[DFT-r2SCAN] TlCrS2 (R-3m): magnetization M = 0.75 Bohr magnetons per atom; vs observed: TlCrS2 (phase not stated): saturation moment per atom 0.497 μB (powder, 3 K)
[DFT-PBEsol] Ba4O9Ta2 (P-3m1, No. 164): magnetization M = 0.00 Bohr magnetons per atom
[DFT-PBE] Ba2Be2Al2O7 (R-3m): magnetization M = 0.00 Bohr magnetons per atom
[r²SCAN+U] iron(III) oxide (Fe2O3) (P63/mmc, No. 194): magnetization M = 0.00 Bohr magnetons per atom; vs observed: Fe2O3 (γ, defect spinel, Fd-3m): saturation moment per atom 0.472 μB (4.2 K)
[r²SCAN+rVV10] AsCrNa (P4/nmm, No. 129): magnetization M = 0.00 Bohr magnetons per atom
[r²SCAN+rVV10] LuS8TlZr3 (R-3m, No. 166): magnetization M = 0.00 Bohr magnetons per atom
[DFT-r2SCAN] AcNaO2 (I41/amd, No. 141): magnetization M = 0.00 Bohr magnetons per atom
[r²SCAN+rVV10] germanium(IV) sulfide (GeS2) (P42/nmc, No. 137): magnetization M = 0.00 Bohr magnetons per atom
[r²SCAN+rVV10] antimony telluroiodide (SbTeI) (C2/m, No. 12): magnetization M = 0.00 Bohr magnetons per atom
[r²SCAN+rVV10] Rb2CuCoBr6 (I4/mmm): magnetization M = 0.00 Bohr magnetons per atom
[DFT-r2SCAN] hexagonal dinickel silicide: magnetization M = 0.00 Bohr magnetons per atom
[vdW-DF3-opt2] HO3Rb3Sn2 (P-3m1, No. 164): magnetization M = 0.00 Bohr magnetons per atom
[DFT-PBE] CsKNaSb (P-3m1, No. 164): magnetization M = 0.00 Bohr magnetons per atom
[DFT-r2SCAN] Al2PRbS6 (I4cm, No. 108): magnetization M = 0.00 Bohr magnetons per atom
[DFT-r2SCAN] B2C3Lu3Ni2 (I4/mmm, No. 139): magnetization M = 0.00 Bohr magnetons per atom
[DFT-r2SCAN] CrGaIr3Zn (P4/nmm, No. 129): magnetization M = 0.00 Bohr magnetons per atom
[DFT-r2SCAN] Al3C4Hf2 (P63/mmc, No. 194): magnetization M = 0.00 Bohr magnetons per atom
[DFT-r2SCAN] molybdenum dinitride (MoN2) (Fd-3m, No. 227): magnetization M = 0.00 Bohr magnetons per atom
[r²SCAN+U+rVV10] Cl5TiTl2 (P4/mmm, No. 123): magnetization M = 0.00 Bohr magnetons per atom
[DFT-PBE] Be2(SO4)F2 (I-42d): magnetization M = 0.00 Bohr magnetons per atom
[DFT-r2SCAN] Ir2NiSi (I4/mcm, No. 140): magnetization M = 0.13 Bohr magnetons per atom
[r²SCAN+rVV10] aluminium chloride (AlCl3) (P21/c, No. 14): magnetization M = 0.00 Bohr magnetons per atom
[DFT-PBE] BeNiSi (F-43m, No. 216): magnetization M = 0.00 Bohr magnetons per atom
[r²SCAN+rVV10] Cl3CsYb (Pm-3m, No. 221): magnetization M = 0.00 Bohr magnetons per atom